First-principles data

otherwise clean InP(110) surface, reaction Ga(CH3)2* → GaCH3* + CH3* (decomposition of an adsorbed fragment; the group's CH3 moves to a surface In atom that is bonded to its site, and its Ga atom bonds to a surface P atom that is two bonds from its site) at two bonded surface atoms (In-CH3 and P-Ga(CH3)2), surface cell area 1.47 nm² by RPBE//r²SCAN+rVV10 (remark: not checked against measurements) -> reaction energy (negative = exothermic) 0.47 eV, best-site reaction energy to the product, among the sites sampled 0.15 eV
reaction Ti(N(CH3)2)3(Cp)* → Ti(cyclo[CCHCHCHCH])(N(CH3)2)3* + H* on Si-terminated C54-TiSi2(111) precovered with 8.8 Si per nm², 1.82 nm² surface supercell by rev-vdW-DF2 (remark: this method missed its lab check on clean surfaces' barriers; the search may have missed a lower arrangement of the layer; the barrier may be too low, as DFT didn't follow the whole path; the clean surface was searched harder than the layer) -> change in transition-state energy from the clean surface, with both energies relative to the gas -0.16 eV
oxygen vacancy (V_O) in amorphous indium tungsten zinc oxide with In:W:Zn = 3:1:2, averaged over 4 sites whose O site has 1 In and 1 Zn neighbours by DFT-HSE06 (remark: a learned potential made the glass; not checked against measurements) -> lowest single-hop barrier, charge +2, vacancy moving 0.65 eV
diffusion of the interstitial B along the coincidence interface of Al3Sc(111) with Ta-terminated WC-type TaN(0001), matched at 1:4 surface cells, rotated by 0°, TaN strained by -1.6% and -1.6% by RPBE (remark: the same calculation in r2SCAN missed its lab check; an idealized interface) -> segregation energy relative to the same defect in bulk Al3Sc (negative = favourable) -0.76 eV
baddeleyite-type HfO2, complex of a F atom occupying an O lattice site and an In atom occupying a Hf lattice site (F_O–In_Hf), charge-state-specific ground-state geometry by DFT-HSE06 (remark: not checked against measurements) -> lowest principal value of the elastic dipole tensor for q = -2, EF = E_VBM (positive = expansive) 6.8 eV, second-largest principal value of the elastic dipole tensor Pij at q = -2 with the Fermi level at the valence band edge (positive sign for expansion) 9.0 eV, largest principal value of the elastic dipole tensor in charge state -2 with the Fermi level at the VBM (positive for lattice expansion) 11.9 eV
fluorinated monoclinic ZrO2(-111), with 18.0 F per nm², ligand transfer F* + SnCl4 → Cl* + SnFCl3, which hands Cl to a top Zr atom (originally bonded to 5 F and 3 O), 1.33 nm² cell by rev-vdW-DF2//r²SCAN+rVV10 (remark: not checked against measurements; the starting site has a lower form; the surface is metastable, as it has a lower form) -> pre-reaction adsorption energy, negative for a bound state -0.40 eV, ΔE from separated reactants to adsorbed products, prior to desorption 0.34 eV
cleavage of SiH2I2* into SiH2I* + I* on a TaSi2(10-12) slab terminated by Si and pre-covered by 3.9 N(CH3)2 per nm², 1.53 nm² surface supercell by harmonic transition-state theory on optB88-vdW//rev-vdW-DF2 (remark: the same calculation in rev-vdW-DF2 missed its lab check on clean surfaces' barriers; an adsorbed state may be short-lived; it may split as it lands; the layer rearranges into a higher form than its reference, and a lower one may exist; only an estimate, as no saddle converged) -> lg(k_fwd/s⁻¹) at 200 °C 2.6, lg(k_fwd/s⁻¹) at 300 °C 4.2, lg(k_fwd/s⁻¹) at 400 °C 5.4
elementary step CCHC* → CHC* + C* over Rh(211) in the presence of 19.7 preadsorbed O* per nm², 1.07 nm² surface supercell by r²SCAN+rVV10//rev-vdW-DF2 (remark: not checked against measurements; the surface itself rearranges; the energy of spin polarization is rev-vdW-DF2's; the layer rearranges into a higher form than its reference, and a lower one may exist; an adsorbed state may be short-lived; may include a further rebuilding of the surface; the slab's lower magnetic state isn't used) -> ΔE of reaction with adsorbates at infinite separation 0.43 eV
amorphous phase of HfSiO4, reaction Si-O + CH3OH → Si-OCH3 + H-O of one molecule with one Si-O bond, one site chosen for a low-lying TS, bond length 1.62 Å, attacked Si neighbors: 4 O, leaving O neighbors: 1 Si + 2 Hf, angles to the bond: 93°, 171° by PBE0-D3(BJ) on r²SCAN+rVV10 geometries (remark: the same calculation in r2SCAN+rVV10 missed its lab check on reaction energies; a learned potential made the glass; other bonds change too; the search is unsure in glasses with a metal; the attacked bond doesn't fully break) -> product-state energy with the free molecule plus empty glass as the zero of energy (negative = more stable) -0.09 eV
bare Co(0001), ordered monolayer of the phosphonic acid C12H11O3P (R-PO(OH)2 → RPO3H* + ½ H2, R = biphenyl-4-yl), 3.81 molecules per nm², 2 per cell by rev-vdW-DF2 (remark: this kind of calculation missed its lab check) -> monolayer thickness d between the uppermost atoms of the uncoated substrate and of the molecules, neglecting H 11.2 Å
alpha-Al2O3, complex of a La atom occupying an Al lattice site and an O self-interstitial (La_Al–O_i), charge-state-specific ground-state geometry by DD-r²SCAN (remark: not checked against measurements) -> trace of the relaxation volume tensor for q = +1, EF at the VBM 26.9 Å^3, Ω_rel for q = +1 with EF at the conduction-band minimum 34.9 Å^3
O-site N near the a-HfO2/a-InGa3Zn2O8 interface, z = 0.1 Å into a-InGa3Zn2O8 (z = 0 at interface 1), bonding neighbors: 2 Hf, 1 In by HISS (remark: one site in one model; includes a wider rearrangement of the stack; not converged with the cell's size; its depth differs with its charge; the same calculation in HSE06 missed its lab check) -> U_eff (q = +2) 0.55 eV, U_eff (q = +1) -0.60 eV, U_eff (q = 0) -0.68 eV
α-cristobalite SiO2(101) with a single-silanol density of 4.9 nm⁻², band of the O-H stretch of hydrogen-bonded OH bonded to Si (one mode per cell) at the reacting site before the step Zn-O-H* + Hf(NMe2)4 → Zn-O-Hf(NMe2)3* + HNMe2 (earlier: ZnMe2 binds at O-H and loses Me as CH4, then H2O replaces the grafted group's Me with OH, releasing CH4), 1.6 nm² supercell by r²SCAN+rVV10 (remark: not checked against measurements) -> infrared intensity per cell for polarization perpendicular to the surface 310 km/mol
amorphous oxide with a metal composition of In:Ga:Zn = 3:2:1, O atom (bonded to 2 In and 1 Ga; to 3 In and 1 Ga without the defect; 3.27 Å from the defect) at an O vacancy (charge 0; the missing O was bonded to 4 In; nearest metals In at 1.7 Å, In at 2.1 Å, In at 2.1 Å, In at 2.3 Å and Ga at 3.3 Å) by DFT-r2SCAN (remark: such values missed their lab check; a learned potential made the glass; the sign means little, as η is near 1) -> ¹⁷O quadrupolar coupling constant C_Q -2.21 MHz, electric field gradient asymmetry parameter 0.95
amorphous InGaZnO4 with no adsorbates, band of the antisymmetric deformation of CH3 bonded to two Zn (2 modes per cell) at the reacting site after the step AlMe2* → AlMe* + Me* (earlier: AlMe3 monomer dissociates at its bond to Me), 1.2 nm² supercell by DFT-PBEsol (remark: not checked against measurements; one small patch, and a learned potential made the glass; the product may have lower forms) -> infrared intensity per cell for polarization perpendicular to the surface 0.4 km/mol
AuAl2 (space group Fm-3m), Mg migration by the vacancy mechanism, on Al's site, paired with a vacancy of Al by optB86b-vdW on r²SCAN geometries (remark: not checked against measurements) -> binding energy of the solute–vacancy pair (positive values mean binding) 0.08 eV
wurtzite AlN, complex of a Zn atom occupying an Al lattice site and a N monovacancy (Zn_Al–V_N), total magnetic moment 0 μB for q = +2 and 1 μB for q = +1 by HISS (remark: such values missed their lab check) -> structural relaxation energy of the q = +2 state from the atomic positions of the q = +1 state 1.25 eV, electron–phonon coupling strength (Huang–Rhys factor) in charge state +2, from the geometry of charge state +1 33, ħω_eff, charge state q = +2, along the +2/+1 configuration coordinate 33 meV, structural relaxation energy of the q = +1 state from the atomic positions of the q = +2 state 1.29 eV, electron–phonon coupling strength (Huang–Rhys factor) in charge state +1, from the geometry of charge state +2 33, ħω_eff, charge state q = +1, along the +2/+1 configuration coordinate 35 meV
InSb (F-43m) with Tl on 3.12% of the In sites (4.5×10²⁰ cm⁻³), periodic array of neutral dopants, at the undoped r2SCAN+rVV10 lattice, no spin-orbit coupling by LAK on r²SCAN geometries (remark: not checked against measurements) -> doped-to-undoped conduction band velocity ratio at the filling level for one electron per dopant, corrected for supercell band folding 0.99, spectral weight of the unfolded conduction band at the hypothetical EF for n = N_dopant 97 %, Tl contribution to the conduction band at the energy reached by filling it with one electron per dopant 6.0 %, fraction of the conduction band on the replaced host atom prior to doping, at the filling level for one electron per dopant 1.6 %
β-Si3N4, complex of an Al atom occupying a Si lattice site and a N monovacancy (Al_Si–V_N), nitrogen site having 3 silicon neighbours, mean distance 1.74 Å, excess of spin-up over spin-down worth 1 μB at charge -1 and 0 μB at charge -2 by DFT-r2SCAN (remark: the pair isn't bound at some charges; such energies were too low in their lab check) -> vertical luminescence energy for conduction-band electron capture, initial defect charge -1 0.74 eV, optical ionization energy (vertical) for electron detrapping from charge -2 2.49 eV, vertical luminescence energy for valence-band hole capture, initial defect charge -2 2.50 eV, vertical optical transition energy for hole ionization at q = -1 4.25 eV
O vacancy complexed with 2 H near the Al2O3/Ga-terminated GaAs(001) heterointerface, 0.1 Å into the amorphous Al2O3 from interface 1, the upper cation-terminated (001) face of GaAs against Al2O3 by DFT-r2SCAN (remark: one site in one model; one charge is only metastable; the passivant doesn't stay bonded at the defect; includes a wider rearrangement of the stack; the same calculation in HSE06 missed its lab check) -> (+3/+2) charge transition level above the VBM of GaAs -0.24 eV
cleavage of NiCl2* into NiCl* + Cl* on a δ-Ni2Si(100) slab (cell axes b < a < c) terminated by Ni and pre-covered by 13.4 Si per nm², 1.05 nm² surface supercell by harmonic transition-state theory on rev-vdW-DF2 (remark: this method missed its lab check on clean surfaces' barriers; the surface itself rearranges; it may split as it lands; the saddle is mainly another motion than the bond's breaking) -> lg(k_fwd/s⁻¹) at 200 °C 10.8, lg(k_fwd/s⁻¹) at 300 °C 11.0, lg(k_fwd/s⁻¹) at 400 °C 11.2
ZnTe (F-43m) with Li on 6.25% of the Zn sites (1.1×10²¹ cm⁻³), periodic array of neutral dopants, at the undoped r2SCAN+rVV10 lattice, no spin-orbit coupling by LAK on r²SCAN geometries (remark: the same calculation in HSE06 missed its lab check) -> increase in the optical gap ΔEg,opt 0.515 eV, free-hole optical mass m_opt 0.579 m₀, ωp (unscreened) 1.63 eV
amorphous oxide with a metal composition of In:Ga:Zn = 1:3:6, O vacancy holding one H (charge 0; as H on metal; the missing O was bonded to 1 Ga and 3 Zn; nearest metals Ga at 1.8 Å, Zn at 2.0 Å, Zn at 2.0 Å, Zn at 2.6 Å and In at 3.3 Å) by DFT-HSE06 (remark: not checked against measurements; a learned potential made the glass) -> energy measured from the midpoint of the two neighbouring charge states' energies (never thermodynamically stable if positive) 1.03 eV
gas-phase ion-pair formation e⁻ + SbPhCl2 → SbCl2⁻ + Ph⁺ + e⁻ by CCSD(T)//ωB97X-D3(BJ) (remark: not checked against measurements; a ground state's spin is unsure) -> 0 K thermochemical threshold energy 9.31 eV
GaAs (F-43m) with F on 3.12% of the As sites (6.9×10²⁰ cm⁻³), non-SOC calculation, ordered array of charge-neutral dopants, local symmetry C2v, undoped lattice constants from r2SCAN by DFT-r2SCAN (remark: not checked against measurements; one dopant per cell can't show mixed charge states) -> number of free carriers each dopant contributes to the host bands 0.00
the aqueous cleavage of the Si-O bond of Si(C(CH3)3)(OH)2-OSiH3 (a cluster model of a low-k film or a silane's monolayer) by HF, 3 further explicit waters, etchant at 1 mol/L, associative path by ωB97M-V/SMD//B3LYP-D4 (remark: this method missed its lab check) -> electronic energy of the entrance-channel complex relative to the separated-reactant asymptote -36.0 kJ/mol, electronic energy of TS1 (Si–F bond formation and H transfer) relative to the separated reactants 11.5 kJ/mol, electronic energy of adduct IM1 with respect to the separated reactants -1.6 kJ/mol, electronic energy of the hydrogen-transfer transition state (TS2) referenced to the infinitely separated reactants -0.8 kJ/mol, E_elec rel. to isolated reactants (2nd intermediate, adduct) -10.5 kJ/mol, electronic energy of the third transition state (Si–O bond breaking) with respect to the separated reactants -9.0 kJ/mol
4H-SiC, complex of a Mg atom occupying a Si lattice site and a C self-interstitial (Mg_Si–C_i), 4H polytype, charge -1, spin 1/2, on the quasi-cubic site of Si, about Cs symmetry, nucleus: Si with 5 C at 1.85 to 1.95 Å, 1.95 Å from the atom with the most spin by r²SCAN on HSE06 geometries -> site spin magnetisation (Voronoi-cell integration) 0.049 electrons
diamond cubic Si, complex of a substitutional Au atom and a substitutional Te atom (Au_Si–Te_Si), charge +1, spin 1, about C3v symmetry, nucleus: Si with 3 Si at 2.32 to 2.34 Å and 1 Au at 2.40 Å, 2.4 Å from the atom with the most spin, mean of 3 alike by DD-PBE0 on HSE06 geometries (remark: the ground state is unsure) -> site spin magnetisation (Voronoi-cell integration) 0.236 electrons
O-covered W(110) (0.50 ML, threefold sites, 2×1), surface W atom (bonded to O and 10 W, and to O of the adsorbate; 1.1 Å below the adsorbate-free surface's top heavy atom; one of 4 alike) beside reacted RuO4 (split into O2Ru (on W) and 2 × O (on W)), surface concentration Γ = 0.88 nm⁻² by r²SCAN+rVV10 (remark: other products may be lower) -> bond length d(W-O) 2.11 Å, length of the shortest tungsten–tungsten bond 2.66 Å, d_max(W–W) 3.33 Å, interatomic distance of the W-O bond (substrate to adsorbate) 2.04 Å
SnF4 bulk phase (space group I4/mmm), etch reaction SnF4(s) + CH3CN(g) → SnF4(CH3CN)(g) by rev-vdW-DF2//r²SCAN+rVV10 (remark: only r2SCAN+rVV10 has a lab check's verdict) -> net reaction energy per atom removed 0.75 eV
NiF2 (110) surface, reaction Ni(PMe3)* + 2 F* → Ni vacancy + NiF2(PMe3)(g) at a top Ni atom (originally bonded to 5 F), surface unit cell of 1.20 nm² by rev-vdW-DF2//r²SCAN+rVV10 (remark: not checked against measurements; a structure isn't fully relaxed; another spin state is close in energy) -> desorption energy (E_des) of the etch product 4.44 eV
O-Al2 dangling bond near the amorphous-Al2O3/monolayer-MoS2 heterointerface, d_int = 1.3 Å (in a-Al2O3, from interface #1) by TASK (remark: one site in one model; one charge is only metastable; the defect moves or rebonds away from this site; the same calculation in HSE06 missed its lab check) -> (0/-1) charge transition level above the VBM of monolayer MoS2 -0.06 eV